First-principles data

We ran optB86b-vdW on SrCoCu2O4 [P4/mmm] and found that its mean density of states in a window of roughly ±0.2 eV centred on E_F is 0.705 states/eV per atom, its spin polarization around the Fermi energy is -77.60 % and its maximum atom-resolved spin moment is 1.310 Bohr magnetons.
We ran PBEsol on SbInTe3 [P21/m] and found that its average distance from the Te site to its first coordination shell is 3.023 Å.